formula  symmetry  system  method  remark  result
La_Mo in a-Mo$_{2}$C  -  mean of the per-site values  RPBE on r2SCAN geometries  not checked against measurements; a learned potential made the glass; only 1 site gave a value; sites were chosen for an easy hop of the host's atom  E$_{bind}$ to an adjacent Mo vacancy (> 0 for attraction) 1.21 eV; barrier to jump into a neighbouring Mo vacancy 0.15 eV; E$_{a}$(vacancy hop) − E$_{a}$(Mo self-hop), from barrier difference minus vacancy binding -1.66 eV
gaseous SbMe2(NEtMe)  -  name: (ethylmethylamido)dimethylantimony  CCSD(T)//ωB97X-D3(BJ)  not checked against measurements  vertical ionization energy 7.84 eV; adiabatic ionization potential 7.24 eV
polar-oriented GaN with Si$_{3}$N$_{4}$ overlayers  -  N atom (bonded to 3 Ga at 1.91 to 1.94 Å; 0.0 Å from the defect's centre; 1.0 Å into the GaN from the interface at the N face (000-1) of GaN) at an N dangling bond (backed by three Ga) (charge 0; spin moment 1 μB; 1.0 Å into the GaN from the interface at the N face (000-1) of GaN) in a stack  hybrid DFT (HSE06)  one small model of the interface  q$_{IAO}$(N) in the ground state -0.59 e
TiSi$_{2}$ (titanium silicide)  Fddd  C54 structure, axes b < a < c, in hydrostatic tension  DFT (r2SCAN)  -  hydrostatic stress per unit linear strain (3B, three times the bulk modulus) 438 GPa
Au-Al compound AuAl$_{2}$  Fm$\bar{3}$m  Mg dopant on an Al site  DFT (r2SCAN)  -  Bader charge on Mg 1.59 e; μ(Mg) 0 Bohr magnetons; trace of the relaxation volume tensor 4.6 Å^3; nearest Mg–Au separation 2.67 Å; nearest Mg–Al separation 3.02 Å
CoSi (cobalt silicide)  P2$_{1}$3  B20 structure, tension along [100], transverse stresses relaxed  DFT (PBEsol)  not checked against measurements  engineering strain corresponding to the ideal tensile strength 25 %
gaseous SF2Br  -  name: bromodifluorosulfur  binary-encounter-Bethe (BEB) theory on G0W0 levels//ωB97X-D3(BJ)  this method missed its lab check  peak total electron-impact ionisation cross-section 9.28 Å²
gaseous SeH(NEtMe)  -  name: (ethylmethylamido)hydridoselenium  binary-encounter-Bethe (BEB) theory on G0W0 levels//ωB97X-D3(BJ)  not checked against measurements  total cross section for ionization by electron impact at 70 eV 16.2 Å²; total cross section for ionization by electron impact at 100 eV 15.5 Å²; total cross section for ionization by electron impact at 200 eV 12.0 Å²; total cross section for ionization by electron impact at 500 eV 6.91 Å²; total cross section for ionization by electron impact at 1000 eV 4.16 Å²
N diffusion along the coincidence interface of Ru(0001) with β-Si3N4(0001)  -  25:3 heterointerface supercell, azimuthal angle 30°, misfit strain of 2.6% and 2.6% accommodated in Si$_{3}$N$_{4}$  DFT (r2SCAN)  this method missed its lab check; an idealized interface  N_i migration barrier, [2$\bar{1}$$\bar{1}$0] direction 2.57 eV; N_i migration barrier, [01$\bar{1}$0] direction 2.57 eV
the gas-phase ligand exchange MoCp2Cl2 + BH3 → MoHCp2Cl + BH2Cl  -  -  ωB97X-D3(BJ)  -  ΔS of reaction at 1 bar and 298 K 4.9 J/(mol K); zero-point energy correction to the reaction enthalpy 3.7 kJ mol⁻¹
bare (111)-oriented silver surface  -  ordered monolayer of the phosphonic acid C10H6F17O3P (R-PO(OH)2 → RPO3* + H2, R = 1H,1H,2H,2H-perfluorodecyl), 1-molecule cell, 3.47 molecules/nm²  rev-vdW-DF2  this kind of calculation missed its lab check; such changes were mostly too negative  WF shift vs. uncoated substrate 2.12 eV
amorphous In-Ga-O with In:Ga = 2:1  -  O atom (bonded to 3 In and 1 Ga; 3.99 Å from the defect) at interstitial H (charge +1; as a hydroxyl; nearest metals In at 2.3 Å, In at 2.5 Å, In at 2.8 Å, In at 2.8 Å and In at 2.8 Å)  HSE06 on r2SCAN geometries  such values missed their lab check; a learned potential made the glass  C_Q(¹⁷O) -1.99 MHz
In$_{2}$O$_{3}$ in the amorphous state  -  reaction In-O + H2 → In-H + H-O of one molecule with one In-O bond, one typical site: 2.23 Å bond, attacked In with 6 O neighbors, leaving O with 4 In neighbors, angles to the bond 101°, 103° and 114°  transition-state theory on r2SCAN+rVV10  not checked against measurements; a learned potential made the glass; other bonds change too; the search is unsure in glasses with a metal; reducing the cations instead may be far more favourable; rough, as the saddle's unstable mode wasn't resolved; no tunnelling or back reaction  log10 of the rate constant in s⁻¹ from the pre-reaction complex at 400 °C 8.2; base-10 logarithm of the per-bond reaction rate in s⁻¹ under equilibrium with the gas phase (p = 1 bar, T = 400 °C) -8.0; log10 of the rate constant in s⁻¹ from the pre-reaction complex at 900 °C 10.0; base-10 logarithm of the per-bond reaction rate in s⁻¹ under equilibrium with the gas phase (p = 1 bar, T = 900 °C) -2.0
Ga$_{2}$O$_{3}$ in the amorphous state  -  O atom (bonded to 3 Ga; 3.36 Å from the defect) at interstitial H (charge +1; as a hydroxyl; nearest metals Ga at 2.5 Å, Ga at 2.5 Å, Ga at 2.8 Å, Ga at 2.9 Å and Ga at 3.2 Å)  DFT (r2SCAN)  such values missed their lab check; a learned potential made the glass; includes a lasting rearrangement of the glass  C_Q(¹⁷O) 6.54 MHz; EFG asymmetry parameter η 0.27
reaction Ni(dmap)2* → Ni(CH3N(CH3)CH2C(CH3)O)(dmap)* + H* on Ni/Si-terminated NiSi(111) precovered with 5.2 Cl per nm²  -  1.54 nm² cell, dmap: 1-dimethylamino-2-propoxide  rev-vdW-DF2  this method missed its lab check on clean surfaces' barriers; the layer rearranges into a higher form than its reference, and a lower one may exist; the search may have missed a lower arrangement of the layer; it binds differently on the clean surface  change in transition-state energy from the clean surface, with both energies relative to the gas 1.66 eV
2H-WSe$_{2}$  -  N dopant on a Se site neighboring a Ta dopant on a W site, 2H polytype, at the measured lattice, charge 0, atom: W with 1 N at 2.00 Å and 5 Se at 2.53 to 2.56 Å, 2.0 Å from the defect  PBEsol ΔSCF on r2SCAN geometries  such values missed their lab check, which had only other elements  W 4f XPS chemical shift relative to the defect-free host 0.00 eV
O vacancy with 2 N in place of 2 O beside it near the interface of amorphous HfO2 on monolayer WS2  -  1.1 Å from interface 1 on the amorphous HfO$_{2}$ side  HISS  one site in one model; a metastable level in HSE06; involves a charge at which two N have bonded as N2 or its anion; includes a wider rearrangement of the stack; the same calculation in HSE06 missed its lab check  Fermi level at the +2/+1 charge-state crossover, relative to the monolayer WS$_{2}$ VBM 1.62 eV
Ti$_{2}$N (titanium nitride)  P4$_{2}$/mnm  vanadium diffusion via vacancies, on the Ti sublattice, in a pair with one Ti vacancy  DFT (r2SCAN)  -  transition-state vanadium magnetic moment 1.58 Bohr magnetons; saddle-point relaxation volume -2.4 Å^3; d$_{min}$(V-N) at the TS 1.94 Å; d$_{min}$(V-Ti) at the TS 2.52 Å
RuO$_{4}$* → RuO$_{3}$* + O* on Ru(10$\bar{1}$5) precovered with 5.9 Si/nm²  -  supercell area of 1.35 nm²  r2SCAN+rVV10//rev-vdW-DF2  the same calculation in rev-vdW-DF2 missed its lab check on clean surfaces' barriers; the barrier may be far too high, as the top wasn't joined to the reactant; no saddle, as the path falls straight to the products  maximum energy along the proposed reaction path, relative to the adsorbed reactant 0.15 eV; barrier along the proposed path, relative to the gas-phase reactant -7.41 eV
rutile TiO$_{2}$  P4$_{2}$/mnm  F dopant on an O site neighboring a F dopant on an O site, charge 0, spin 1, about C2 symmetry, nucleus: O with 3 Ti at 1.87 to 2.02 Å, 2.02 Å from the atom with the most spin, mean of 2 alike  hybrid DFT (HSE06)  -  ¹⁷O Fermi contact term 3.06 MHz; ¹⁷O anisotropic HFCC A$_{aniso}$ (A∥ = A$_{iso}$ + 2A_aniso) -1.32 MHz; spin-up minus spin-down electron count in the atom's Voronoi cell 0.015 electrons; net s-electron spin within the atom's projector augmented-wave sphere -0.001 electrons; p-projected spin magnetization within the atom's PAW sphere -0.008 electrons
A-type La$_{2}$O$_{3}$  -  C dopant on an O site, total magnetization (μB): 0 for q = +6, 1 for q = +5, metastable minimum for q = +5  HISS  it has rearranged away from the named sites; one charge is never the lowest (negative U); an unsure charge correction; one vibration describes it poorly; the host also self-traps holes; such values missed their lab check  full width at half maximum of the emission band at 0 K for hole capture at charge +5 0.38 eV
bare Pt(111)  -  O atom (bonded to Ru) of intact adsorbed RuO4, coverage 0.94 per nm²  r2SCAN ΔSCF on r2SCAN+rVV10 geometries  its lab check passed, but had no case like this; a charge-transfer final state, so the main line may lie higher  E$_{B}$(O 1s) (E$_{F}$ = 0, calibrated to one experimental line) 529.03 eV
wurtzite GaN  P63mc  Pd on Ga's site, charge 0, spin 3/2, about C3v symmetry, nucleus: Ga with 4 N at 1.94 to 1.95 Å, 3.21 Å from the atom with the most spin, mean of 3 alike  DD-PBE0 on HSE06 geometries  -  C$_{Q}$(⁶⁹Ga) 4.01 MHz; spin-up minus spin-down electron count in the atom's Voronoi cell 0.005 electrons
hydroxylated rutile SnO2(110), with 4.7 terminal OH and 4.7 bridging OH per nm²  -  reaction O-H* + SnMe(NMe2)3 → O-SnMe(NMe2)2* + HNMe2 (first ligand exchange), 1.29 nm² cell  rev-vdW-DF2//r2SCAN+rVV10  not checked against measurements; sensitive to the slab's thickness  ΔE$_{ads}$ before reaction (negative if bound) -1.00 eV; E(separated products) − E(separated reactants) -1.08 eV; energy of reaction from isolated reactants to isolated products, at the best site identified -1.09 eV; reaction energy from separated reactants to adsorbed products, before desorption -1.58 eV; desorption energy of the gas-phase product 0.50 eV
single Sn atom adsorbed on Ir(111)  -  -  transition-state theory on RPBE with r2SCAN+rVV10's prefactor  the same calculation in r2SCAN+rVV10 missed its lab check on barriers  hopping rate per path in the easiest direction at 25 °C 2.3e+10 s⁻¹; hopping rate per path in the easiest direction at 100 °C 5.3e+10 s⁻¹
Hf-alloyed RP Sr$_{4}$Ti$_{3}$O$_{10}$ (2 Ti → Hf per 2 f.u.)  -  most stable of the configurations tested, unstressed P21/c structure  HSE06 on r2SCAN+rVV10 geometries  not checked against measurements; the Ruddlesden-Popper cell can't hold tilts that may lower it; its symmetry isn't settled  calculated bandgap energy 3.47 eV
(100) surface of Si$_{0.5}$Ge$_{0.5}$ in the 2×1 reconstruction with one Cl at each end of every dimer  -  etch step (*Si)SiCl3 + *Ge-Cl → *Si-*Ge + SiCl4(g), where the two that stay were already bonded before the step (SiCl4 leaving, with a neighbour's Cl; once the site has reacted with 2 HCl), 1.22 nm² cell, at the silicon atom that initially has bonds of 2.04, 2.04 and 2.04 Å to chlorine and 2.38 Å to silicon and loses the 2.38 Å bond  r2SCAN+rVV10  this method missed its lab check on barriers; includes the strain of a crowded layer; may include the relief of strain in an etched pit; one random arrangement of the alloy  energy barrier for the back reaction from the adsorbed product complex 0.82 eV
low quartz (SiO$_{2}$)  -  Si vacancy neighboring H in an interstitial position, lowest-energy configuration for each charge state  HSEsol  depends on the cell's size; not checked against measurements  relaxation volume in charge state +1 with the Fermi level at the valence band maximum -13.1 Å^3; charge-state +1 relaxation volume, Fermi level pinned to the conduction band edge 3.5 Å^3
the gas-phase dissociative electron attachment e⁻ + Pt(O2CH)2 → Pt(O2CH) + O2CH⁻  -  -  CCSD(T)//ωB97X-D3(BJ)  not checked against measurements  thermochemical onset at 0 K 1.35 eV
aqueous oxidation of the Ge-H bond in GeH$_{3}$-H by H$_{2}$O$_{2}$ with HF  -  +3 explicit H2O, [preassociated etchant] = 1 M, one-step oxidation  ωB97M-V/C-PCM//B3LYP-D4  this method missed its lab check; B3LYP-D4 and ωB97M-V disagree, so the saddle may be misplaced; probably too high, as this functional overestimates saddles with a long O-O bond; ωB97M-V's barriers for Ge and SiGe are far above those from measured etch rates  ΔG‡ at 25 °C (maximum rise in G from the reactants or any prior minimum) 162.1 kJ mol⁻¹; per-bond log10 TST rate (rate in s⁻¹) for 1 M preassociated etchant at T = 25 °C -15.6
4H-SiC(0001), with one OH on each top Si atom  -  gain peak (mostly the O-H stretch of weakly hydrogen-bonded OH bonded to Mo and Si; the higher in wavenumber of 2 such) in the infrared difference spectrum (after less before, reacting groups only, field normal to the surface, 20 cm-1 line width) of the step O-H* + MoO2Cl2 → O-MoO2Cl* + HCl, 1.0 nm² cell  r2SCAN+rVV10  not checked against measurements; an idealized termination; the product may have lower forms  IR intensity increase ΔI per cell, as one line of the same peak height 10 km/mol
Co  P6$_{3}$/mmc  decohesion between adjacent (11$\bar{2}$0) planes, interlayer spacing 1.23 Å at the cleavage plane  DFT (PBEsol)  not checked against measurements  Griffith work of fracture after relaxation in a 1×1 in-plane cell (both fracture surfaces together) 5.91 J/m^2; rigid W$_{sep}$ (both faces together, unrelaxed) 6.09 J/m^2; theoretical cohesive strength for rigid-block separation 37.7 GPa; separation δ at maximum traction 0.56 Å; rigid decohesion energy per bond crossing the cleavage plane 0.53 eV